First-principles data

Calculations on a neutral Te(Br) center in BrTe2Tl5 (I4/mcm, tetragonal) (32-atom cell, from the pure elements) with LDA (remark: doubtful: it includes the strain energy of another functional's geometry) yield a defect formation energy of 1.6 eV.
Calculations on a neutral N(i) center in CaO4Pt2 (P4_2/mmc, tetragonal) (28-atom cell, from the pure elements) with MACE-MPA-0 (machine-learned potential) yield a defect formation energy of 2.4 eV.
Calculations on a neutral V(Mo) center in Fe4HfMo (F-43m, cubic) (24-atom cell, from the pure elements) with PBEsol yield a defect formation energy of 2.3 eV.
Calculations on a neutral V(Cr) center (site 3 of 3) in CCrHfN (P3m1, trigonal) (48-atom cell, from the pure elements) with PBEsol yield a defect formation energy of 3.4 eV.
Calculations on a neutral V(Zn) center (6-fold site) in LaTi2Zn9 (C2/m, monoclinic) (36-atom cell, from the pure elements) with PBEsol yield a defect formation energy of 1.4 eV.
Calculations on a neutral V(Pd) center in AgGa2Pd2Sc (P-3m1, trigonal) (36-atom cell, from the pure elements) with r2SCAN yield a defect formation energy of 1.7 eV.
Calculations on a neutral V(Ca) center (5-fold site) in Ca5F2N4Ta (Amm2, orthorhombic) (36-atom cell, from the pure elements) with r2SCAN+SOC (remark: doubtful: it includes the strain energy of another functional's geometry) yield a defect formation energy of -0.7 eV.
With r2SCAN+rVV10, we obtain for a neutral V(Nb) center in NbScSi (I4/mmm, tetragonal) (30-atom cell, from the pure elements) (remark: doubtful: it includes the strain energy of another functional's geometry) a defect formation energy of 2.0 eV.
With r2SCAN, we obtain for a neutral H(i) center in AgLaPdSn2 (P4/nmm, tetragonal) (30-atom cell, from the pure elements) a defect formation energy of 0.4 eV.
Calculations on a neutral V(Ru) center (8-fold site) in AlHf3Ru4 (R-3m, rhombohedral) (32-atom cell, from the pure elements) with PBEsol yield a defect formation energy of 2.0 eV.
Calculations on a neutral V(As) center (site 4 of 4) in As4Ga5InP2 (Pmm2, orthorhombic) (24-atom cell, from the pure elements) with MACE-MPA-0 (machine-learned potential) yield a defect formation energy of 2.0 eV.
Calculations on a neutral N(i) center in Al3Cu2Ir2Ni (Cmm2, orthorhombic) (32-atom cell, from the pure elements) with HSE06 (remark: doubtful: it includes the strain energy of another functional's geometry) yield a defect formation energy of 1.6 eV.
Calculations on a neutral V(W) center (site 2 of 3) in ordered W0.75Mo0.25S0.25Se1.75 (Pm, monoclinic) (24-atom cell, from the pure elements) with rVV10 yield a defect formation energy of 4.1 eV.
Calculations on a neutral Mo(Ga) center in CGaMnMo (P6_3mc, hexagonal) (32-atom cell, from the pure elements) with r2SCAN yield a defect formation energy of 1.8 eV.
Calculations on a neutral C(i) center in AuCa2Pd3 (R-3m, rhombohedral) (24-atom cell, from the pure elements) with r2SCAN+rVV10+SOC (remark: doubtful: it includes the strain energy of another functional's geometry) yield a defect formation energy of 2.1 eV.
With PET-OMAD-S (machine-learned potential), we obtain for a neutral V(Sc) center (next to 3 As and 3 S) in As3S2Sc6Se (C2/m, monoclinic) (36-atom cell, from the pure elements) a defect formation energy of 2.9 eV.